Simulation summary

With rev-vdW-DF2//r²SCAN+rVV10, we obtain for the reaction SiH3Cl(g) → SiH3* + Cl* (dissociative adsorption; SiH3 goes to the C atom and Cl to the Si atom) at an atom of a step's edge and a top atom bonded to it (bare Si and bare C) on otherwise H-covered 4H-SiC(000-1) with bilayer steps (2.62 nm² cell) (remark: not checked against measurements) a pre-reaction adsorption energy, negative when bound of -0.36 eV and a ΔE_rxn from the separated reactants to the product of -3.15 eV.
Calculations on the band of the O-H stretch of OH bonded to two Al (the higher in wavenumber of 2 such; 3 modes per cell) at the reacting site before the step O-H* + SiCl4 → O-SiCl3* + HCl on hydroxylated α-Al2O3(0001), with 15.3 bridging OH per nm² (1.4 nm² cell) with rev-vdW-DF2 (remark: not checked against measurements) yield an infrared intensity per cell for polarization perpendicular to the surface of 30 km/mol.